r²SCAN gives tetragonal WPd8 (I4/mmm) an elastic constant C33 of 264.2 GPa, an elastic constant C44 of 101.1 GPa, a Poisson's ratio (Hill average) of 0.340, a longitudinal speed of sound in a polycrystal of 4.847 km/s, a transverse speed of sound in a polycrystal of 2.386 km/s and an elastic Debye temperature of 324.5 K. PBEsol predicts that trigonal Pt2ZnGa2 (P-3m1) has an elastic constant C33 of 266.7 GPa, an elastic constant C44 of 45.22 GPa, a Poisson's ratio (Hill average) of 0.362, a longitudinal speed of sound in a polycrystal of 4.226 km/s, a transverse speed of sound in a polycrystal of 1.967 km/s and an elastic Debye temperature of 261.7 K.